First-principles data

- LiIBr2 [P63/mmc, no. 194], -2% uniaxial strain along [1-100]: DFT-r2SCAN (remark: without LO-TO splitting) highest zone-center phonon frequency 262 cm⁻¹
- Ag2LiSbTe4 [I-42m, no. 121]: DFT-PBEsol (remark: without LO-TO splitting) highest zone-center phonon frequency 298 cm⁻¹